Computed values

| Crystal | Space group | Case | Method | Remark | Result | measured |
|---|---|---|---|---|---|---|
| Zn<sub>2</sub>AlV<sub>2</sub> | P1, triclinic | - | r²SCAN | - | density of states within about 0.4 eV of the Fermi energy 0.659 states/eV per atom; largest normal-mode wavenumber at the simulation cell's Brillouin-zone center 348.3 cm^-1 | - |
| L12 Au<sub>3</sub>Pt | Pm-3m, cubic | - | r²SCAN | - | density of states within about 0.4 eV of the Fermi energy 0.430 states/eV per atom; largest normal-mode wavenumber at the simulation cell's Brillouin-zone center 160.3 cm^-1 | - |
| Ga<sub>6</sub>AsP<sub>2</sub>Sb<sub>3</sub> | C2/m, monoclinic | on the lattice of In6AsP2Sb3 | BEEF-vdW | - | density of states within about 0.4 eV of the Fermi energy 0.480 states/eV per atom | - |
| AuPtCa<sub>2</sub>P<sub>2</sub> | Amm2, orthorhombic | - | BLYP | - | density of states within about 0.4 eV of the Fermi energy 0.303 states/eV per atom | - |
| Ga<sub>6</sub>PtNiCo<sub>4</sub> | I4/mmm, tetragonal | at 10 GPa | r2SCAN+SOC | - | density of states within about 0.4 eV of the Fermi energy 0.353 states/eV per atom | - |
| L10 MnPt | - | +2.25% biaxial strain in the (110) plane | PBEsol+SOC | - | density of states within about 0.4 eV of the Fermi energy 0.587 states/eV per atom; highest spin moment of any atom 3.660 μB; maximum absolute site-resolved orbital moment m<sub>orb</sub> 0.035 μB | unstrained MnPt (P4/mmm): ordered moment 4.3 μB (for Mn, neutron diffraction) |
| Zn<sub>4</sub>Mn | Im-3m, cubic | - | MVS | not the ground state | density of states within about 0.4 eV of the Fermi energy 0.602 states/eV per atom; highest spin moment of any atom 3.386 μB | - |
| Ir<sub>2</sub>Hf<sub>2</sub>Y | Fmmm, orthorhombic | - | rMS-RPBEl | - | density of states within about 0.4 eV of the Fermi energy 0.766 states/eV per atom | - |